Calculated properties

formula, symmetry, case, functional, remark, workfunction [eV]
MnCoP, Pnma, "(010) surface, 5.1 Å film", PBEsol, -, 4.65
(001) intermetallic CoPd surface, "C2/m, no. 12", 4.4 Å film, PBEsol, -, 5.04
HfSSe, -, "I_S center in a sheet, 25% I", RPBE, doubtful, 4.36
(100) Mo2AsP surface, "Pmn2_1, no. 31", 6.5 Å film, WC, -, 4.26
WSiC2, R3m, "(11-20) surface, 9.3 Å film", PBEsol, -, 4.72
Ru, -, "(0001)-oriented film, about 11 Å thick, with Pt for the outermost Ru", r2SCAN+rVV10, -, 5.49
tantalum nitride (TaN), -, "(11-20)-oriented film, about 7 Å thick, with Nb for the outermost Ta", PBE, -, 4.00
(11-20) Ni2SbTe2 surface, "P6_3/mmc, no. 194", 5.8 Å film, PBEsol, -, 4.82